Formula	Case	Theory	Remark	Dissociation energy (T = 0 K) [eV]
the gas-phase dissociation IrCp(CO)(py)⁺ → Ir(CO)(py) + Cp⁺	py: pyridine	ωB97M-V//ωB97X-D3(BJ)	not checked against measurements	5.56
dissociation of SiH2ClBr⁻ into SiH2Cl and Br⁻ in the gas phase	-	ωB97M-V//ωB97X-D3(BJ)	not checked against measurements	1.20
gas-phase dissociation GaMe(OH)2⁺ → GaMe(OH)⁺ + OH	-	ωB97M-V//ωB97X-D3(BJ)	not checked against measurements	1.12
gas-phase dissociation In(MeCp)⁺ → In⁺ + MeCp	-	ωB97M-V//ωB97X-D3(BJ)	not checked against measurements; a structure keeps a stray imaginary mode	1.31